First-principles data

Ni5GeBi in I4/mmm, No. 139 / DFT (LDA) / shear modulus of elasticity 70 GPa / Young's modulus of elasticity 183 GPa
beta-YAl3 in R-3m, No. 166 / DFT (r2SCAN) / computed electronic band gap 0.00 eV
NaLa2Sc3 in P-3m1 / DFT (r2SCAN) / volume per atom 30.5 Å³/atom
Na3FeCrV3O12 in Ia-3, No. 206 / DFT (r2SCAN) / net magnetic moment μ 0.10 μ_B/atom